Q: What does PET-OMat-S+D3(BJ) (machine-learned potential) give for the AlBNP (11-20) surface (P3m1) (7.9 Å thick layer)?
A: The surface energy is 1.68 J/m2.

Q: What does r²SCAN give for the Zn4Pt5Sc (110) surface (P4/mmm) (4.1 Å thick layer)?
A: The surface energy is 1.60 J/m2.

Q: What does HSE06 give for the Sc4GeTe4 (110) surface (C2/m) (3.8 Å thick layer) (remark: doubtful: it includes the strain energy of another functional's geometry)?
A: The surface energy is 0.68 J/m2.

Task: estimate the r2SCAN+D3(BJ)-ATM+SOC result for the (010) surface of Hf2TiMoN2 (Amm2) (3.7 Å film).
Answer: surface energy 2.93 J/m2

Task: estimate the MACE-MPA-0 (machine-learned potential) result for the Pb5S3SeTe (100) surface (Imm2) (8.5 Å thick layer).
Answer: surface energy 0.20 J/m2

Task: estimate the HISS result for the Ti3Sc (001) surface (Pmmn) (20.9 Å thick layer) (remark: doubtful: it includes the strain energy of another functional's geometry).
Answer: surface energy 1.82 J/m2

Q: What does HSE06 give for the FeCo (110) surface (Pm-3m) (4.0 Å thick layer) (remark: doubtful: it includes the strain energy of another functional's geometry)?
A: The surface energy is 2.69 J/m2.

Task: estimate the HSE06 result for the Ti3Nb2C5 (110) surface (C2/m) (8.7 Å thick layer) (remark: doubtful: it includes the strain energy of another functional's geometry).
Answer: surface energy 3.77 J/m2

Task: estimate the PET-OMat-S (machine-learned potential) result for the Sn8Co (10-10) surface (P-62m) (20.8 Å thick layer).
Answer: surface energy 0.23 J/m2

Task: estimate the r²SCAN result for the L12 Pd3Ti (311) surface (3.5 Å thick layer).
Answer: surface energy 2.05 J/m2

Task: estimate the PBEsol result for the CdPb2Se2Te (010) surface (Immm) (9.1 Å thick layer).
Answer: surface energy 0.29 J/m2

Task: estimate the r2SCAN+rVV10 result for the Y2MgGeO6 (11-20) surface (R-3) (5.4 Å thick layer).
Answer: surface energy 1.43 J/m2